Simulation summary

ωB97M-V//ωB97X-D3(BJ) predicts that the silyl-transfer reaction RuOF₄ + SiH₂Cl₂ → RuO(SiHCl₂)F₃ + HF in the gas phase has a Eckart tunneling factor at the highest transition state (100 °C) of 3, a Eckart tunneling factor at the highest transition state (200 °C) of 1.9, a Eckart tunneling factor at the highest transition state (300 °C) of 1.5 and a Eckart tunneling factor at the highest transition state (400 °C) of 1.3.

ωB97M-V//ωB97X-D3(BJ) predicts that the insertion reaction TiI₄ + GeH₂ → Ti(GeH₂I)I₃ in the gas phase has a Eckart tunneling factor at the highest transition state (100 °C) of 1, a Eckart tunneling factor at the highest transition state (200 °C) of 1, a Eckart tunneling factor at the highest transition state (300 °C) of 1 and a Eckart tunneling factor at the highest transition state (400 °C) of 1.